Relaxed structures from a DFT study of an adatom of In on free-standing monolayer 1T-SnSe2

They can include metastable forms and reference structures, such as a clean host or a free molecule. Learned potentials proposed many of the starting structures, and made any amorphous part.

A slab (InSe72Sn36, charge -1), relaxed in r2SCAN+rVV10:
109
Lattice="22.8928 0 0 -11.4464 19.8258 0 0 0 19" pbc="T T F"
Se 1.907 1.129 6.895
Se 5.773 1.12 6.911
Se 9.532 1.106 6.939
Se 13.365 1.107 6.939
Se 17.125 1.125 6.911
Se 20.992 1.128 6.89
Se 0.004 4.366 6.948
Se 3.839 4.421 6.918
Se 7.648 4.393 6.927
Se 11.448 4.408 6.938
Se 15.252 4.395 6.931
Se 19.054 4.424 6.92
Se 1.926 7.716 6.949
Se 5.711 7.723 6.939
Se 9.558 7.717 6.937
Se 13.342 7.718 6.94
Se 17.187 7.724 6.946
Se 7.63 11.008 6.942
Se 11.452 10.981 6.933
Se 15.268 11.009 6.949
Se 5.742 14.327 6.947
Se 9.522 14.3 6.916
Se 13.38 14.298 6.919
Se -7.637 17.595 6.948
Se 3.815 17.621 6.947
Se 7.648 17.597 6.942
Se 11.448 17.592 6.91
Se -1.923 7.72 6.953
Se -3.808 10.995 6.96
Se 0 11.014 6.964
Se 3.816 10.995 6.953
Se -5.734 14.327 6.955
Se -1.887 14.323 6.961
Se 1.892 14.324 6.958
Se -3.813 17.619 6.951
Se 0.004 17.599 6.952
Sn 0.001 0.003 8.384
Sn 3.864 0.028 8.475
Sn 7.648 -0.002 8.517
Sn 11.449 -0.002 8.526
Sn 15.249 -0.001 8.516
Sn 19.033 0.03 8.47
Sn 1.956 3.328 8.484
Sn 5.75 3.316 8.5
Sn 9.548 3.306 8.516
Sn 13.348 3.306 8.518
Sn 17.146 3.318 8.504
Sn 20.938 3.329 8.481
Sn -3.821 6.62 8.525
Sn 0.001 6.61 8.533
Sn 3.825 6.619 8.518
Sn 7.638 6.612 8.517
Sn 11.448 6.608 8.519
Sn 15.258 6.613 8.523
Sn -5.72 9.912 8.535
Sn -1.904 9.912 8.541
Sn 1.909 9.912 8.535
Sn 5.725 9.911 8.526
Sn 9.54 9.906 8.519
Sn 13.358 9.906 8.522
Sn -7.621 13.203 8.526
Sn -3.809 13.214 8.54
Sn 0.003 13.215 8.543
Sn 3.816 13.215 8.533
Sn 7.626 13.203 8.518
Sn 11.449 13.189 8.507
Sn -5.711 16.517 8.532
Sn -1.902 16.518 8.536
Sn 1.908 16.518 8.534
Sn 5.718 16.52 8.525
Sn 9.538 16.468 8.48
Sn 13.36 16.466 8.483
Se 0.003 2.175 10.058
Se 3.821 2.234 10.077
Se 7.634 2.202 10.089
Se 11.446 2.223 10.102
Se 15.265 2.202 10.09
Se 19.072 2.231 10.077
Se -1.934 5.48 10.1
Se 1.937 5.48 10.096
Se 5.711 5.496 10.091
Se 9.557 5.498 10.097
Se 13.336 5.499 10.1
Se 17.184 5.493 10.097
Se -3.813 8.807 10.114
Se 0.002 8.822 10.119
Se 3.82 8.806 10.107
Se 7.633 8.829 10.102
Se 11.448 8.81 10.097
Se 15.258 8.829 10.108
Se -5.741 12.108 10.117
Se -1.89 12.104 10.123
Se 1.898 12.105 10.118
Se 5.745 12.107 10.108
Se 9.523 12.107 10.096
Se 13.371 12.105 10.099
Se -7.641 15.422 10.095
Se -3.818 15.44 10.119
Se 0.005 15.42 10.117
Se 3.821 15.44 10.113
Se 7.648 15.422 10.089
Se 11.445 15.445 10.078
Se -9.571 18.726 10.055
Se -5.705 18.723 10.093
Se -1.924 18.72 10.109
Se 1.928 18.718 10.107
Se 5.71 18.726 10.089
Se 9.572 18.725 10.053
In 11.45 19.782 12.11

A slab (InSe72Sn36, charge -1, net moment 2 μB), relaxed in r2SCAN+rVV10:
109
Lattice="22.8928 0 0 -11.4464 19.8258 0 0 0 19" pbc="T T F"
Se 1.947 1.109 6.906
Se 5.741 1.11 6.925
Se 9.551 1.098 6.948
Se 13.34 1.097 6.947
Se 17.15 1.107 6.921
Se 20.945 1.108 6.904
Se 0.001 4.409 6.949
Se 3.84 4.424 6.92
Se 7.644 4.424 6.94
Se 11.445 4.409 6.944
Se 15.246 4.423 6.934
Se 19.053 4.423 6.913
Se -1.899 7.707 6.947
Se 9.533 7.707 6.948
Se 13.356 7.706 6.943
Se 17.158 7.712 6.941
Se 11.444 11.009 6.939
Se 15.264 11.012 6.943
Se -5.717 14.316 6.95
Se 9.542 14.286 6.927
Se 13.347 14.286 6.923
Se 11.445 17.596 6.9
Se 1.9 7.708 6.951
Se 5.734 7.713 6.95
Se -3.815 11.026 6.952
Se 0.001 11.018 6.957
Se 3.815 11.026 6.96
Se 7.627 11.012 6.951
Se -1.914 14.315 6.959
Se 1.914 14.314 6.962
Se 5.715 14.315 6.957
Se -7.641 17.646 6.956
Se -3.817 17.624 6.951
Se 0 17.631 6.957
Se 3.816 17.622 6.953
Se 7.639 17.643 6.958
Sn -0.001 0 8.387
Sn 3.861 0.028 8.489
Sn 7.645 0.002 8.525
Sn 11.446 0.001 8.532
Sn 15.247 0.002 8.524
Sn 19.03 0.028 8.488
Sn 1.954 3.332 8.482
Sn 5.748 3.32 8.512
Sn 9.545 3.308 8.527
Sn 13.347 3.308 8.524
Sn 17.144 3.32 8.505
Sn 20.938 3.332 8.478
Sn -3.824 6.622 8.516
Sn 0 6.62 8.528
Sn 3.823 6.622 8.525
Sn 7.636 6.615 8.528
Sn 11.446 6.61 8.527
Sn 15.256 6.614 8.52
Sn -5.724 9.914 8.527
Sn -1.908 9.917 8.532
Sn 1.907 9.917 8.537
Sn 5.723 9.914 8.536
Sn 9.537 9.907 8.529
Sn 13.355 9.907 8.524
Sn -7.625 13.207 8.522
Sn -3.814 13.218 8.533
Sn -0.001 13.219 8.54
Sn 3.812 13.218 8.54
Sn 7.624 13.207 8.529
Sn 11.446 13.19 8.512
Sn -5.718 16.519 8.532
Sn -1.907 16.522 8.536
Sn 1.905 16.521 8.538
Sn 5.717 16.518 8.537
Sn 9.541 16.471 8.49
Sn 13.351 16.471 8.487
Se -0.002 2.193 10.063
Se 3.818 2.193 10.081
Se 7.63 2.206 10.103
Se 11.447 2.197 10.108
Se 15.262 2.207 10.099
Se 19.074 2.194 10.077
Se -1.906 5.504 10.09
Se 1.903 5.504 10.095
Se 5.73 5.512 10.102
Se 9.533 5.514 10.106
Se 13.362 5.514 10.102
Se 17.162 5.513 10.094
Se -3.817 8.808 10.108
Se -0.002 8.8 10.113
Se 3.815 8.808 10.116
Se 7.632 8.803 10.112
Se 11.447 8.811 10.108
Se 15.262 8.802 10.104
Se -5.719 12.122 10.108
Se -1.916 12.121 10.115
Se 1.913 12.121 10.119
Se 5.718 12.123 10.117
Se 9.548 12.122 10.103
Se 13.346 12.122 10.098
Se -7.644 15.42 10.099
Se -3.819 15.414 10.115
Se -0.002 15.422 10.119
Se 3.817 15.415 10.119
Se 7.643 15.421 10.105
Se 11.447 15.403 10.084
Se -9.547 18.74 10.066
Se -5.74 18.743 10.099
Se -1.903 18.732 10.113
Se 1.902 18.733 10.113
Se 5.739 18.745 10.1
Se 9.546 18.741 10.067
In -0.002 0.029 12.1

A slab (InSe72Sn36, charge -1), relaxed in r2SCAN+rVV10:
109
Lattice="22.8928 0 0 -11.4464 19.8258 0 0 0 19" pbc="T T F"
Se 1.898 1.078 6.921
Se 5.726 1.101 6.929
Se 9.539 1.08 6.945
Se 13.347 1.094 6.947
Se 17.161 1.073 6.935
Se 20.976 1.095 6.949
Se -0.025 4.408 6.92
Se 3.86 4.43 6.899
Se 7.624 4.412 6.936
Se 11.446 4.408 6.935
Se 15.207 4.424 6.898
Se 19.092 4.406 6.921
Se -1.911 7.678 6.922
Se 1.909 7.711 6.929
Se 5.726 7.697 6.936
Se 9.532 7.704 6.935
Se 13.34 7.692 6.92
Se 17.161 7.705 6.918
Se -3.834 11.021 6.921
Se 0.016 11.024 6.933
Se 3.798 11.024 6.944
Se 7.634 11.01 6.932
Se 11.425 11.008 6.918
Se 15.271 11.018 6.916
Se -5.725 14.298 6.92
Se -1.907 14.318 6.937
Se 5.713 14.314 6.944
Se 9.528 14.26 6.894
Se 13.348 14.313 6.916
Se -7.66 17.634 6.922
Se -3.799 17.631 6.932
Se 7.603 17.629 6.933
Se 11.454 17.633 6.921
Se 1.907 14.302 6.95
Se -0.014 17.63 6.951
Se 3.83 17.632 6.954
Sn -1.912 3.323 8.483
Sn 1.962 3.334 8.451
Sn 5.735 3.302 8.506
Sn 9.534 3.299 8.528
Sn 13.332 3.302 8.509
Sn 17.102 3.337 8.456
Sn 0.002 6.616 8.502
Sn 3.82 6.618 8.505
Sn 7.63 6.607 8.521
Sn 11.438 6.607 8.513
Sn 15.246 6.62 8.494
Sn 19.066 6.616 8.5
Sn -1.913 9.91 8.501
Sn 1.902 9.913 8.517
Sn 5.717 9.909 8.525
Sn 9.534 9.905 8.51
Sn 13.35 9.909 8.501
Sn 17.165 9.913 8.495
Sn -3.82 13.214 8.504
Sn -0.007 13.214 8.52
Sn 3.807 13.211 8.53
Sn 7.619 13.197 8.505
Sn 11.45 13.197 8.488
Sn 15.261 13.211 8.494
Sn 9.533 16.445 8.455
Sn -5.727 16.517 8.499
Sn -1.913 16.516 8.519
Sn 1.901 16.517 8.535
Sn 5.711 16.507 8.528
Sn 13.356 16.507 8.5
Sn -11.431 19.809 8.484
Sn -7.623 19.822 8.502
Sn -3.817 19.819 8.517
Sn -0.009 19.82 8.532
Sn 3.798 19.822 8.532
Sn 7.606 19.81 8.491
Se -0.021 2.189 10.087
Se 3.826 2.194 10.073
Se 7.605 2.189 10.1
Se 11.461 2.194 10.106
Se 15.24 2.204 10.087
Se 19.097 2.19 10.093
Se -1.915 5.496 10.075
Se 1.906 5.519 10.073
Se 5.715 5.501 10.086
Se 9.537 5.525 10.1
Se 13.355 5.507 10.079
Se 17.157 5.525 10.071
Se -3.84 8.797 10.081
Se 0.007 8.792 10.09
Se 3.791 8.794 10.099
Se 7.646 8.801 10.099
Se 11.431 8.802 10.087
Se 15.274 8.8 10.079
Se -5.73 12.111 10.077
Se -1.919 12.123 10.089
Se 1.897 12.11 10.102
Se 5.725 12.131 10.103
Se 9.54 12.116 10.075
Se 13.35 12.131 10.077
Se -7.655 15.405 10.08
Se -3.814 15.405 10.088
Se -0.025 15.405 10.106
Se 3.832 15.406 10.114
Se 7.62 15.399 10.083
Se 11.456 15.397 10.068
Se -9.55 18.721 10.076
Se -5.735 18.738 10.089
Se -1.918 18.716 10.102
Se 1.905 18.743 10.116
Se 5.734 18.727 10.098
Se 9.539 18.744 10.093
In 20.976 1.099 12.106

A slab (InSe72Sn36, charge -1), relaxed in HSE06:
109
Lattice="22.9362 0 0 -11.4681 19.8634 0 0 0 19" pbc="T T F"
Se 1.98 1.144 6.904
Se 5.739 1.125 6.93
Se 17.196 1.126 6.935
Se 20.952 1.145 6.907
Se 3.843 4.408 6.929
Se 7.661 4.423 6.945
Se 19.09 4.408 6.935
Se 11.468 11.018 6.944
Se 9.572 14.331 6.929
Se 13.362 14.331 6.928
Se 11.466 17.577 6.904
Se 9.581 1.113 6.955
Se 13.355 1.113 6.958
Se -0.003 4.405 6.969
Se 11.469 4.398 6.955
Se 15.276 4.423 6.95
Se -1.892 7.738 6.96
Se 1.888 7.738 6.958
Se 5.753 7.742 6.952
Se 9.543 7.733 6.952
Se 13.393 7.732 6.954
Se 17.181 7.741 6.957
Se -3.823 11.036 6.966
Se -0.002 11.019 6.967
Se 3.821 11.037 6.965
Se 7.641 11.011 6.953
Se 15.295 11.009 6.954
Se -5.713 14.359 6.958
Se -1.927 14.356 6.967
Se 1.925 14.356 6.967
Se 5.711 14.36 6.959
Se -3.823 17.632 6.959
Se 3.822 17.633 6.961
Se -7.656 17.663 6.968
Se 0 17.657 6.967
Se 7.653 17.664 6.97
Sn -0.002 0.001 8.364
Sn 3.863 0.027 8.483
Sn 7.657 0.001 8.517
Sn 11.467 0.001 8.528
Sn 15.278 0.001 8.522
Sn 19.071 0.027 8.487
Sn 1.954 3.334 8.481
Sn 5.759 3.327 8.501
Sn 9.563 3.313 8.52
Sn 13.372 3.313 8.523
Sn 17.175 3.326 8.508
Sn 20.98 3.334 8.486
Sn -3.83 6.632 8.521
Sn -0.001 6.633 8.527
Sn 3.828 6.632 8.515
Sn 7.649 6.627 8.518
Sn 11.468 6.622 8.523
Sn 15.285 6.627 8.522
Sn -5.735 9.932 8.526
Sn -1.913 9.935 8.53
Sn 1.911 9.935 8.529
Sn 5.733 9.932 8.524
Sn 9.554 9.926 8.517
Sn 13.381 9.926 8.519
Sn -7.641 13.232 8.515
Sn -3.822 13.241 8.529
Sn -0.001 13.243 8.532
Sn 3.82 13.242 8.529
Sn 7.639 13.232 8.516
Sn 11.467 13.212 8.5
Sn -5.726 16.548 8.526
Sn 5.724 16.549 8.529
Sn 9.558 16.504 8.482
Sn 13.376 16.504 8.481
Sn -1.91 16.552 8.53
Sn 1.908 16.553 8.532
Se 0.001 2.231 10.051
Se 3.826 2.211 10.056
Se 7.643 2.233 10.08
Se 11.466 2.208 10.089
Se 15.29 2.233 10.086
Se 19.109 2.21 10.061
Se -1.897 5.496 10.08
Se 1.896 5.495 10.077
Se 5.754 5.506 10.079
Se 9.539 5.509 10.085
Se 13.394 5.51 10.087
Se 17.18 5.506 10.085
Se -3.825 8.847 10.094
Se 0 8.828 10.095
Se 3.823 8.846 10.091
Se 7.645 8.829 10.085
Se 11.467 8.848 10.084
Se 15.289 8.83 10.088
Se -5.721 12.131 10.092
Se -1.928 12.131 10.098
Se 1.927 12.13 10.097
Se 5.719 12.13 10.091
Se 9.578 12.127 10.079
Se 13.357 12.128 10.079
Se 3.823 15.45 10.096
Se 11.468 15.445 10.056
Se -7.66 15.474 10.076
Se -3.825 15.45 10.095
Se -0.001 15.468 10.098
Se 7.658 15.474 10.078
Se -9.538 18.749 10.05
Se 9.538 18.749 10.052
Se -5.762 18.759 10.078
Se -1.898 18.753 10.093
Se 1.895 18.752 10.095
Se 5.761 18.758 10.082
In 0.006 0.003 12.096

A slab (InSe72Sn36, charge -2, net moment 1 μB), relaxed in r2SCAN+rVV10:
109
Lattice="22.8928 0 0 -11.4464 19.8258 0 0 0 19" pbc="T T F"
Se 1.967 1.142 6.936
Se 20.93 1.12 6.922
Se 11.43 17.56 6.93
Se 5.736 1.113 6.957
Se 9.56 1.112 6.987
Se 13.337 1.099 6.985
Se 17.157 1.124 6.961
Se 0.019 4.401 6.991
Se 3.828 4.41 6.96
Se 7.656 4.417 6.978
Se 11.438 4.397 6.984
Se 15.258 4.416 6.975
Se 19.044 4.411 6.954
Se -1.891 7.726 6.988
Se 1.893 7.714 6.989
Se 5.74 7.729 6.99
Se 9.529 7.711 6.986
Se 13.364 7.721 6.984
Se 17.156 7.718 6.982
Se -3.803 11.018 6.997
Se -0.008 11.006 6.999
Se 3.826 11.019 7.002
Se 7.618 10.999 6.992
Se 11.456 11.001 6.981
Se 15.258 10.998 6.986
Se -5.706 14.332 6.991
Se -1.916 14.318 6.998
Se 1.921 14.329 7.004
Se 5.709 14.32 6.995
Se 9.549 14.303 6.968
Se 13.344 14.289 6.958
Se -7.623 17.633 6.994
Se -3.824 17.606 6.99
Se 0.012 17.624 6.999
Se 3.807 17.607 6.993
Se 7.654 17.628 6.999
Sn -0.002 0 8.401
Sn 3.86 0.027 8.524
Sn 19.037 0.029 8.526
Sn 1.953 3.33 8.525
Sn 5.749 3.319 8.549
Sn 17.146 3.32 8.546
Sn 20.939 3.327 8.517
Sn 9.543 16.472 8.532
Sn 13.352 16.471 8.522
Sn 7.645 0.002 8.563
Sn 11.448 0.001 8.574
Sn 15.252 0.001 8.566
Sn 9.546 3.307 8.566
Sn 13.349 3.307 8.565
Sn -3.82 6.62 8.56
Sn 0 6.617 8.57
Sn 3.823 6.62 8.565
Sn 7.636 6.614 8.568
Sn 11.448 6.609 8.568
Sn 15.259 6.614 8.563
Sn -5.722 9.914 8.572
Sn -1.907 9.916 8.576
Sn 1.909 9.916 8.578
Sn 5.725 9.914 8.578
Sn 9.538 9.908 8.57
Sn 13.357 9.908 8.567
Sn -7.624 13.208 8.564
Sn -3.813 13.217 8.577
Sn 0.001 13.218 8.583
Sn 3.816 13.218 8.582
Sn 7.626 13.208 8.572
Sn 11.448 13.19 8.553
Sn -5.715 16.517 8.572
Sn -1.905 16.522 8.578
Sn 1.908 16.522 8.581
Sn 5.72 16.52 8.579
Se 0.009 2.215 10.105
Se 3.804 2.202 10.118
Se 7.641 2.219 10.143
Se 11.438 2.203 10.149
Se 15.274 2.221 10.141
Se 19.06 2.205 10.117
Se -1.9 5.498 10.136
Se 1.898 5.482 10.137
Se 5.739 5.505 10.145
Se 9.529 5.497 10.147
Se 13.367 5.509 10.147
Se 17.157 5.495 10.137
Se 11.458 8.822 10.15
Se 15.253 8.809 10.148
Se 9.558 12.115 10.149
Se 13.342 12.105 10.143
Se -7.63 15.435 10.138
Se 7.659 15.437 10.147
Se 11.434 15.414 10.123
Se -9.525 18.725 10.108
Se -5.744 18.723 10.136
Se 5.747 18.741 10.145
Se 9.534 18.72 10.109
Se -3.806 8.82 10.152
Se -0.009 8.806 10.156
Se 3.826 8.82 10.158
Se 7.624 8.808 10.153
Se -5.714 12.117 10.155
Se -1.919 12.106 10.16
Se 1.921 12.116 10.164
Se 5.715 12.106 10.16
Se -3.827 15.421 10.157
Se 0.01 15.434 10.162
Se 3.81 15.421 10.162
Se -1.897 18.729 10.156
Se 1.899 18.718 10.155
In 0.033 0.011 12.078

A slab (InSe72Sn36, charge -2, net moment 3 μB), relaxed in r2SCAN+rVV10:
109
Lattice="22.8928 0 0 -11.4464 19.8258 0 0 0 19" pbc="T T F"
Se 3.847 4.429 6.93
Se 15.229 4.429 6.933
Se 9.538 14.28 6.933
Se 1.903 1.108 6.962
Se 5.725 1.104 6.958
Se 9.539 1.106 6.965
Se 13.352 1.104 6.962
Se 17.172 1.108 6.965
Se 20.984 1.105 6.987
Se 0 4.405 6.968
Se 7.642 4.411 6.963
Se 11.436 4.411 6.965
Se 19.075 4.405 6.97
Se -1.909 7.709 6.979
Se 1.907 7.715 6.971
Se 5.729 7.722 6.97
Se 9.538 7.713 6.973
Se 13.347 7.722 6.971
Se 17.168 7.715 6.973
Se -3.814 11.013 6.979
Se -0.003 11.013 6.979
Se 3.816 11.014 6.978
Se 7.626 11.005 6.972
Se 11.451 11.005 6.971
Se 15.26 11.013 6.978
Se -5.724 14.32 6.972
Se -1.908 14.317 6.972
Se 1.907 14.32 6.974
Se 5.721 14.316 6.968
Se 13.355 14.316 6.967
Se -7.635 17.625 6.966
Se -3.818 17.622 6.966
Se 0.002 17.622 6.968
Se 3.819 17.625 6.97
Se 7.635 17.625 6.965
Se 11.441 17.625 6.964
Sn 3.827 0 8.544
Sn 7.634 0 8.543
Sn 11.442 0 8.545
Sn 15.249 0 8.548
Sn -1.908 3.328 8.535
Sn 1.974 3.345 8.484
Sn 5.742 3.308 8.536
Sn 9.538 3.306 8.55
Sn 13.335 3.308 8.539
Sn 17.102 3.345 8.488
Sn 3.826 6.625 8.543
Sn 15.25 6.626 8.546
Sn 7.622 13.201 8.545
Sn 11.454 13.202 8.544
Sn 9.538 16.445 8.485
Sn -9.532 16.513 8.548
Sn -5.722 16.522 8.548
Sn -1.908 16.522 8.548
Sn -11.428 19.816 8.528
Sn 7.611 19.817 8.531
Sn -3.821 6.622 8.558
Sn 0.005 6.622 8.557
Sn 7.634 6.612 8.554
Sn 11.442 6.612 8.555
Sn -5.724 9.918 8.559
Sn -1.909 9.917 8.561
Sn 1.907 9.919 8.559
Sn 5.722 9.914 8.561
Sn 9.538 9.91 8.556
Sn 13.354 9.915 8.561
Sn -7.628 13.217 8.554
Sn -3.815 13.219 8.555
Sn -0.002 13.219 8.556
Sn 3.812 13.217 8.556
Sn 1.905 16.522 8.551
Sn 5.715 16.513 8.551
Se 0.006 2.206 10.14
Se 3.813 2.216 10.108
Se 7.63 2.204 10.126
Se 11.446 2.204 10.128
Se 15.264 2.216 10.112
Se 19.071 2.207 10.142
Se -1.908 5.501 10.136
Se 1.917 5.498 10.116
Se 5.721 5.505 10.122
Se 9.538 5.504 10.133
Se 13.355 5.506 10.125
Se 17.159 5.498 10.118
Se -3.817 8.811 10.143
Se 0 8.811 10.142
Se 3.816 8.811 10.138
Se 7.629 8.813 10.138
Se 11.447 8.813 10.138
Se 15.26 8.811 10.139
Se -5.723 12.12 10.139
Se -1.909 12.117 10.139
Se 1.906 12.119 10.139
Se 5.724 12.118 10.138
Se 9.538 12.12 10.127
Se 13.352 12.119 10.137
Se -7.633 15.424 10.133
Se -3.818 15.425 10.131
Se 0 15.425 10.133
Se 3.816 15.424 10.136
Se 7.643 15.42 10.114
Se 11.434 15.421 10.113
Se -9.544 18.73 10.126
Se -5.724 18.728 10.128
Se -1.909 18.726 10.127
Se 1.907 18.728 10.131
Se 5.728 18.73 10.129
Se 9.539 18.72 10.139
In 20.986 1.101 12.07

A slab (InSe72Sn36, charge -2, net moment 1 μB), relaxed in r2SCAN+rVV10:
109
Lattice="22.8928 0 0 -11.4464 19.8258 0 0 0 19" pbc="T T F"
Se 1.92 1.081 6.95
Se 17.182 1.084 6.944
Se -0.012 4.417 6.947
Se 3.864 4.423 6.914
Se 7.632 4.412 6.946
Se 11.451 4.406 6.941
Se 15.222 4.434 6.913
Se 19.098 4.409 6.945
Se 5.738 7.704 6.94
Se 9.536 7.71 6.943
Se 13.36 7.707 6.943
Se 7.642 11.007 6.939
Se 11.446 11.016 6.947
Se 5.716 14.316 6.948
Se 9.553 14.266 6.913
Se 7.62 17.634 6.944
Se 11.469 17.626 6.947
Se 5.723 1.097 6.96
Se 9.546 1.082 6.96
Se 13.346 1.098 6.95
Se 20.981 1.102 6.968
Se -1.897 7.695 6.96
Se 1.904 7.715 6.95
Se 17.167 7.717 6.953
Se -3.821 11.028 6.973
Se 0.011 11.02 6.967
Se 3.803 11.025 6.954
Se 15.282 11.02 6.962
Se -5.71 14.307 6.976
Se -1.912 14.319 6.979
Se 1.912 14.305 6.966
Se 13.357 14.317 6.96
Se -7.641 17.633 6.971
Se -3.801 17.62 6.973
Se -0.011 17.627 6.969
Se 3.834 17.625 6.956
Sn 3.831 -0.002 8.545
Sn 15.254 -0.001 8.534
Sn -1.903 3.327 8.507
Sn 1.975 3.339 8.474
Sn 5.745 3.304 8.524
Sn 9.543 3.302 8.535
Sn 13.34 3.305 8.516
Sn 17.11 3.341 8.473
Sn -3.817 6.619 8.536
Sn 0.009 6.62 8.534
Sn 3.829 6.621 8.519
Sn 7.638 6.609 8.523
Sn 11.447 6.609 8.525
Sn 15.255 6.622 8.519
Sn -5.719 9.917 8.544
Sn 1.911 9.916 8.538
Sn 5.726 9.912 8.529
Sn 9.543 9.907 8.523
Sn 13.359 9.912 8.538
Sn 3.815 13.215 8.536
Sn 7.628 13.2 8.517
Sn 11.459 13.199 8.525
Sn 9.544 16.446 8.47
Sn -9.528 16.51 8.544
Sn 1.911 16.52 8.548
Sn 5.72 16.509 8.531
Sn -11.423 19.813 8.511
Sn -3.809 19.822 8.548
Sn 0 19.822 8.54
Sn 7.615 19.812 8.504
Sn -1.905 9.914 8.551
Sn -7.623 13.215 8.551
Sn -3.811 13.217 8.559
Sn 0.003 13.217 8.555
Sn -5.718 16.52 8.559
Sn -1.904 16.519 8.556
Se -0.014 2.201 10.12
Se 3.835 2.204 10.102
Se 7.621 2.207 10.121
Se 11.466 2.196 10.113
Se 15.247 2.212 10.098
Se 19.097 2.189 10.112
Se -1.896 5.495 10.109
Se 1.914 5.519 10.098
Se 5.734 5.506 10.098
Se 9.535 5.522 10.108
Se 13.366 5.504 10.095
Se 17.153 5.518 10.098
Se -3.829 8.802 10.129
Se 0.022 8.795 10.124
Se 3.81 8.805 10.113
Se 7.648 8.8 10.104
Se 11.435 8.807 10.11
Se 15.276 8.795 10.116
Se -5.713 12.111 10.132
Se -1.909 12.124 10.137
Se 1.923 12.112 10.124
Se 5.725 12.127 10.111
Se 9.548 12.113 10.097
Se 13.344 12.126 10.122
Se -7.648 15.416 10.137
Se -3.8 15.411 10.139
Se -0.004 15.419 10.135
Se 3.84 15.408 10.121
Se 7.628 15.409 10.096
Se 11.453 15.4 10.101
Se -9.538 18.727 10.117
Se -5.729 18.744 10.136
Se -1.894 18.725 10.129
Se 1.908 18.744 10.125
Se 5.744 18.727 10.106
Se 9.532 18.739 10.116
In 20.984 1.097 12.087

A slab (InSe72Sn36, charge -2, net moment 1 μB), relaxed in r2SCAN+rVV10:
109
Lattice="22.8928 0 0 -11.4464 19.8258 0 0 0 19" pbc="T T F"
Se 1.911 1.086 6.943
Se -0.023 4.414 6.949
Se 3.858 4.423 6.914
Se 7.624 4.412 6.948
Se 11.445 4.402 6.948
Se 15.209 4.43 6.919
Se 19.09 4.402 6.948
Se 5.731 7.708 6.948
Se 9.526 7.713 6.95
Se 13.351 7.706 6.944
Se 7.633 11.004 6.95
Se 11.432 11.011 6.946
Se 9.54 14.269 6.917
Se 13.344 14.32 6.949
Se 11.456 17.622 6.945
Se 5.716 1.103 6.951
Se 9.543 1.086 6.96
Se 13.338 1.103 6.96
Se 17.174 1.084 6.953
Se 20.967 1.107 6.973
Se -1.903 7.694 6.958
Se 1.896 7.719 6.955
Se 17.156 7.718 6.95
Se -3.83 11.023 6.962
Se 0.009 11.015 6.965
Se 3.796 11.023 6.965
Se 15.272 11.013 6.952
Se -5.716 14.308 6.958
Se -1.917 14.323 6.97
Se 1.91 14.309 6.971
Se 5.707 14.321 6.962
Se -7.652 17.631 6.956
Se -3.803 17.618 6.962
Se -0.015 17.627 6.971
Se 3.829 17.621 6.969
Se 7.608 17.632 6.957
Sn 3.823 -0.002 8.533
Sn 15.245 -0.001 8.545
Sn -1.912 3.327 8.512
Sn 1.967 3.339 8.471
Sn 5.736 3.304 8.522
Sn 9.534 3.302 8.538
Sn 13.331 3.304 8.528
Sn 17.1 3.341 8.477
Sn 0.002 6.619 8.537
Sn 3.821 6.621 8.525
Sn 7.63 6.609 8.531
Sn 11.438 6.609 8.53
Sn 15.247 6.623 8.522
Sn 19.067 6.619 8.535
Sn -5.727 9.916 8.535
Sn -1.912 9.913 8.544
Sn 1.903 9.916 8.544
Sn 5.718 9.912 8.54
Sn 9.534 9.907 8.531
Sn 13.35 9.912 8.533
Sn -7.631 13.215 8.534
Sn -3.818 13.217 8.544
Sn 3.808 13.214 8.549
Sn 7.619 13.2 8.529
Sn 11.45 13.2 8.521
Sn 9.536 16.446 8.475
Sn -5.726 16.519 8.541
Sn -1.912 16.519 8.549
Sn 5.712 16.509 8.547
Sn 13.357 16.51 8.533
Sn -11.43 19.813 8.508
Sn -3.817 19.822 8.54
Sn -0.008 19.822 8.546
Sn 7.607 19.813 8.517
Sn -0.005 13.216 8.551
Sn 1.902 16.52 8.554
Se -0.019 2.204 10.119
Se 3.829 2.203 10.096
Se 7.611 2.206 10.118
Se 11.456 2.198 10.12
Se 15.24 2.217 10.107
Se 19.091 2.194 10.12
Se -1.904 5.492 10.111
Se 1.905 5.514 10.1
Se 5.726 5.5 10.102
Se 9.526 5.518 10.115
Se 13.358 5.503 10.102
Se 17.145 5.517 10.101
Se -3.838 8.808 10.123
Se 0.011 8.798 10.124
Se 3.8 8.807 10.121
Se 7.642 8.801 10.114
Se 11.429 8.812 10.112
Se 15.269 8.801 10.112
Se -5.721 12.109 10.118
Se -1.921 12.122 10.128
Se 1.911 12.108 10.129
Se 5.717 12.124 10.124
Se 9.545 12.11 10.103
Se 13.34 12.125 10.114
Se -7.654 15.419 10.12
Se -3.81 15.412 10.125
Se -0.017 15.42 10.134
Se 3.83 15.41 10.133
Se 7.623 15.412 10.107
Se 11.451 15.403 10.097
Se -9.539 18.721 10.108
Se -5.738 18.738 10.122
Se -1.906 18.718 10.126
Se 1.897 18.739 10.134
Se 5.737 18.724 10.12
Se 9.527 18.736 10.123
In 20.988 1.1 12.086
